Task: estimate the r2SCAN+rVV10 result for HgNa₂S₄Si (space group I4̄, tetragonal).
Answer: total magnetic moment per atom 0.00 μB/atom

Q: What does r2SCAN meta-GGA give for B₁₀NiTh₂ (space group Pbam, orthorhombic)?
A: The total magnetic moment per atom is 0.00 μB/atom.

Q: What does HSE06 hybrid DFT give for Al₂As₄Zn₃ (space group Amm2, orthorhombic)?
A: The total magnetic moment per atom is 0.00 μB/atom.

Q: What does r2SCAN meta-GGA give for Pd₃S₄Y (space group Pm3̄n, cubic)?
A: The total magnetic moment per atom is 0.00 μB/atom.

Task: estimate the r2SCAN+U result for GeNi₅O₈ (space group C2/m, monoclinic).
Answer: total magnetic moment per atom 0.00 μB/atom

Task: estimate the r2SCAN+rVV10 result for Cs₃I₂LiMgSe₂ (space group I4̄m2, tetragonal).
Answer: total magnetic moment per atom 0.00 μB/atom

Q: What does r2SCAN meta-GGA give for HgLi₂Mg (space group Fm3̄m, cubic)?
A: The total magnetic moment per atom is 0.00 μB/atom.

Task: estimate the r2SCAN+rVV10 result for MoNS (space group P6₃/mmc, hexagonal).
Answer: total magnetic moment per atom 0.00 μB/atom